First-principles data

With r²SCAN shifted to the HSE06 gap + SOC, we obtain for Pb4I3Br5 in P3m1 a refractive index extrapolated to infinite wavelength of 2.38, an ε_inf of 5.67, an index of refraction n for 589 nm light of 2.60, a static electronic birefringence of 0.102, a 589 nm birefringence of 0.161 and a photon energy at which the direct absorption coefficient reaches 1 μm⁻¹ of 2.54 eV.

Calculations on TlCdBr2Cl in P4/mmm, tetragonal with r²SCAN+rVV10 shifted to the HSE06 gap yield a refractive index extrapolated to infinite wavelength of 2.03, an ε_inf of 4.14, an index of refraction n for 589 nm light of 2.11, a static electronic birefringence of 0.014, a 589 nm birefringence of 0.020 and a photon energy at which the direct absorption coefficient reaches 1 μm⁻¹ of 3.25 eV.

Calculations on Cs2BaPu2O7 in I4/mmm with r²SCAN shifted to the HSE06 gap yield a refractive index extrapolated to infinite wavelength of 2.04, an ε_inf of 4.18, an index of refraction n for 589 nm light of 2.12, a static electronic birefringence of 0.083, a 589 nm birefringence of 0.090 and a constringence of 16.

Calculations on K2PbCl2F2 in I4/mmm, tetragonal with r²SCAN+rVV10 shifted to the HSE06 gap yield a refractive index extrapolated to infinite wavelength of 1.68, an ε_inf of 2.81, an index of refraction n for 589 nm light of 1.71, a static electronic birefringence of 0.106, a 589 nm birefringence of 0.117 and a constringence of 26.

With r²SCAN shifted to the HSE06 gap + SOC, we obtain for BiTaO4 in Cm, monoclinic a refractive index extrapolated to infinite wavelength of 2.16, an ε_inf of 4.68, an index of refraction n for 589 nm light of 2.23, a static electronic birefringence of 0.056, a 589 nm birefringence of 0.065 and a constringence of 23.

Calculations on TiVRhIn in F-43m, cubic with r²SCAN shifted to the HSE06 gap yield a refractive index extrapolated to infinite wavelength of 4.61, an ε_inf of 21.2, an index of refraction n for 589 nm light of 6.80, a photon energy at which the direct absorption coefficient reaches 1 μm⁻¹ of 1.04 eV, a computed energy difference ΔE (absorption onset minus band gap) of 0.41 eV and a photon energy at which the direct absorption coefficient reaches 10 μm⁻¹ of 1.93 eV.

Calculations on AgAlSnS4 in Imma with r²SCAN shifted to the HSE06 gap yield a refractive index extrapolated to infinite wavelength of 2.64, an ε_inf of 6.98, an index of refraction n for 589 nm light of 2.82, a static electronic birefringence of 0.039, a 589 nm birefringence of 0.130 and a photon energy at which the direct absorption coefficient reaches 1 μm⁻¹ of 1.50 eV.

With r²SCAN+rVV10 shifted to the HSE06 gap, we obtain for ErInSnCl6 in P312, trigonal a refractive index extrapolated to infinite wavelength of 1.94, an ε_inf of 3.78, an index of refraction n for 589 nm light of 2.02, a static electronic birefringence of 0.051, a 589 nm birefringence of 0.055 and a constringence of 17.

With r²SCAN+rVV10 shifted to the HSE06 gap, we obtain for BaTeS3 in Pna2_1, orthorhombic a refractive index extrapolated to infinite wavelength of 2.63, an ε_inf of 6.90, an index of refraction n for 589 nm light of 3.12, a static electronic birefringence of 0.122, a 589 nm birefringence of 0.319 and a photon energy at which the direct absorption coefficient reaches 1 μm⁻¹ of 2.10 eV.

With r²SCAN shifted to the HSE06 gap, we obtain for Ca3Ce2HfN6 in C2/m, monoclinic a refractive index extrapolated to infinite wavelength of 2.76, an ε_inf of 7.61, an index of refraction n for 589 nm light of 3.24, a static electronic birefringence of 0.261, a 589 nm birefringence of 0.499 and a photon energy at which the direct absorption coefficient reaches 1 μm⁻¹ of 2.24 eV.

With r²SCAN+rVV10 shifted to the HSE06 gap, we obtain for CaMg5Bi4 in P-3m1, trigonal a refractive index extrapolated to infinite wavelength of 3.62, an ε_inf of 13.1, an index of refraction n for 589 nm light of 4.49, a static electronic birefringence of 0.179, a 589 nm birefringence of 0.130 and a photon energy at which the direct absorption coefficient reaches 1 μm⁻¹ of 0.96 eV.

With r²SCAN shifted to the HSE06 gap, we obtain for NaAlW2O8 in C2/c, monoclinic a refractive index extrapolated to infinite wavelength of 1.84, an ε_inf of 3.37, an index of refraction n for 589 nm light of 1.87, a static electronic birefringence of 0.041, a 589 nm birefringence of 0.043 and a constringence of 39. When NaAlW2O8 (orthorhombic) is measured, the refractive index is 1.702 (at 589 nm, greatest principal value).

With r²SCAN shifted to the HSE06 gap, we obtain for Na3U2VSe6 in C2/m, monoclinic a refractive index extrapolated to infinite wavelength of 2.89, an ε_inf of 8.36, an index of refraction n for 589 nm light of 2.41, a static electronic birefringence of 1.101, a 589 nm birefringence of 0.723 and a photon energy at which the direct absorption coefficient reaches 1 μm⁻¹ of 0.93 eV.

With r²SCAN+rVV10 shifted to the HSE06 gap, we obtain for Cs2HfSe3 in Cmcm, orthorhombic a refractive index extrapolated to infinite wavelength of 2.19, an ε_inf of 4.78, an index of refraction n for 589 nm light of 2.40, a static electronic birefringence of 0.178, a 589 nm birefringence of 0.449 and a photon energy at which the direct absorption coefficient reaches 1 μm⁻¹ of 2.38 eV.

With r²SCAN+rVV10 shifted to the HSE06 gap, we obtain for CsTlSiTe2S in C2/m, monoclinic a refractive index extrapolated to infinite wavelength of 2.47, an ε_inf of 6.08, an index of refraction n for 589 nm light of 2.73, a static electronic birefringence of 0.162, a 589 nm birefringence of 0.151 and a photon energy at which the direct absorption coefficient reaches 1 μm⁻¹ of 2.56 eV.

With r²SCAN+U shifted to the HSE06 gap, we obtain for orthoferrite YbFeO3 in Pnma, orthorhombic a refractive index extrapolated to infinite wavelength of 2.10, an ε_inf of 4.42, an index of refraction n for 589 nm light of 2.16, a static electronic birefringence of 0.050, a 589 nm birefringence of 0.066 and a constringence of 23. Measurements on it find a size of the birefringence of 0.042 (orthorhombic perovskite, at 633 nm).

Calculations on GdCrRuO6 in Cc, monoclinic with r²SCAN+U shifted to the HSE06 gap yield a refractive index extrapolated to infinite wavelength of 2.49, an ε_inf of 6.19, an index of refraction n for 589 nm light of 2.86, a static electronic birefringence of 0.302, a 589 nm birefringence of 0.560 and a photon energy at which the direct absorption coefficient reaches 1 μm⁻¹ of 2.22 eV.

Calculations on AgBiSeS in P63mc with r²SCAN+rVV10 shifted to the HSE06 gap yield a refractive index extrapolated to infinite wavelength of 3.52, an ε_inf of 12.4, an index of refraction n for 589 nm light of 4.72, a static electronic birefringence of 0.360, a 589 nm birefringence of 0.780 and a photon energy at which the direct absorption coefficient reaches 1 μm⁻¹ of 1.60 eV.

Calculations on NaY(IO3)4 in Cc with r²SCAN+rVV10 shifted to the HSE06 gap yield a refractive index extrapolated to infinite wavelength of 1.99, an ε_inf of 3.97, an index of refraction n for 589 nm light of 2.04, a static electronic birefringence of 0.075, a 589 nm birefringence of 0.082 and a constringence of 27.

With r²SCAN+rVV10 shifted to the HSE06 gap, we obtain for PbScInCl6 in P312, trigonal a refractive index extrapolated to infinite wavelength of 1.93, an ε_inf of 3.74, an index of refraction n for 589 nm light of 2.00, a static electronic birefringence of 0.055, a 589 nm birefringence of 0.062 and a constringence of 18.

With r²SCAN shifted to the HSE06 gap, we obtain for brannerite-type CuV2O6 in C2/m a refractive index extrapolated to infinite wavelength of 2.31, an ε_inf of 5.35, an index of refraction n for 589 nm light of 2.41, a static electronic birefringence of 0.226, a 589 nm birefringence of 0.258 and a constringence of 18.

With r²SCAN+rVV10 shifted to the HSE06 gap, we obtain for LaSeF in Pnma, orthorhombic a refractive index extrapolated to infinite wavelength of 2.16, an ε_inf of 4.66, an index of refraction n for 589 nm light of 2.26, a static electronic birefringence of 0.193, a 589 nm birefringence of 0.232 and a constringence of 15.

Calculations on KSrBeCl5 in C2/c, monoclinic with r²SCAN+rVV10 shifted to the HSE06 gap yield a refractive index extrapolated to infinite wavelength of 1.60, an ε_inf of 2.57, an index of refraction n for 589 nm light of 1.62, a static electronic birefringence of 0.015, a 589 nm birefringence of 0.016 and a constringence of 51.

Calculations on Sr2FeN2 in P-1 with r²SCAN shifted to the HSE06 gap yield a refractive index extrapolated to infinite wavelength of 2.54, an ε_inf of 6.45, an index of refraction n for 589 nm light of 3.03, a static electronic birefringence of 0.204, a 589 nm birefringence of 0.679 and a photon energy at which the direct absorption coefficient reaches 1 μm⁻¹ of 1.96 eV.

Calculations on NaCo2(SeO4)2(OH)·H2O in Cm with r²SCAN+U shifted to the HSE06 gap yield a refractive index extrapolated to infinite wavelength of 1.76, an ε_inf of 3.09, an index of refraction n for 589 nm light of 1.78, a static electronic birefringence of 0.055, a 589 nm birefringence of 0.058 and a constringence of 43.

Calculations on Y3NbO7 in P-1, triclinic with r²SCAN shifted to the HSE06 gap yield a refractive index extrapolated to infinite wavelength of 2.04, an ε_inf of 4.17, an index of refraction n for 589 nm light of 2.09, a static electronic birefringence of 0.058, a 589 nm birefringence of 0.064 and a constringence of 32.

Calculations on TbMoO4F in P2_1/c, monoclinic with r²SCAN shifted to the HSE06 gap yield a refractive index extrapolated to infinite wavelength of 1.95, an ε_inf of 3.81, an index of refraction n for 589 nm light of 1.99, a static electronic birefringence of 0.065, a 589 nm birefringence of 0.071 and a constringence of 32.

Calculations on NaH6TeO6F in R3, rhombohedral with r²SCAN+rVV10 shifted to the HSE06 gap yield a refractive index extrapolated to infinite wavelength of 1.59, an ε_inf of 2.53, an index of refraction n for 589 nm light of 1.60, a static electronic birefringence of 0.008, a 589 nm birefringence of 0.009 and a constringence of 63.

With r²SCAN+rVV10 shifted to the HSE06 gap, we obtain for CsCdAsBr6 in P312, trigonal a refractive index extrapolated to infinite wavelength of 2.00, an ε_inf of 4.00, an index of refraction n for 589 nm light of 2.10, a static electronic birefringence of 0.021, a 589 nm birefringence of 0.032 and a constringence of 13.

With r²SCAN shifted to the HSE06 gap, we obtain for CsSrHgF6 in Imma a refractive index extrapolated to infinite wavelength of 1.67, an ε_inf of 2.80, an index of refraction n for 589 nm light of 2.01, a static electronic birefringence of 0.325, a 589 nm birefringence of 0.850 and a photon energy at which the direct absorption coefficient reaches 1 μm⁻¹ of 2.27 eV.

With r²SCAN+rVV10 shifted to the HSE06 gap, we obtain for Ba2CuAsO in P2_1/m, monoclinic a refractive index extrapolated to infinite wavelength of 2.77, an ε_inf of 7.66, an index of refraction n for 589 nm light of 3.45, a static electronic birefringence of 0.442, a 589 nm birefringence of 0.601 and a photon energy at which the direct absorption coefficient reaches 1 μm⁻¹ of 1.28 eV.

With r²SCAN shifted to the HSE06 gap, we obtain for ordered Hg0.5Zn0.5S in Pna2_1, orthorhombic a refractive index extrapolated to infinite wavelength of 2.52, an ε_inf of 6.35, an index of refraction n for 589 nm light of 2.77, a static electronic birefringence of 0.044, a 589 nm birefringence of 0.095 and a photon energy at which the direct absorption coefficient reaches 1 μm⁻¹ of 1.76 eV.